Simulation summary

Crystal  Case  Theory  Remark  Isotropic hyperfine interaction with the ²⁹Si nucleus [MHz]  ²⁹Si dipolar hyperfine coupling T (A∥ = a$_{iso}$ + 2T) [MHz]
silicon-I  $\mathrm{Vac_{Si}}$-$\mathrm{Li_{i}}$ pair, charge +1, spin 1, about Cs symmetry, nucleus: Si with 3 Si at 2.32 to 2.36 Å and 1 Li at 2.54 Å, 4.26 Å from the atom with the most spin  DFT-HSE06  the isotropic part lacks core polarization  -51.7  -22.7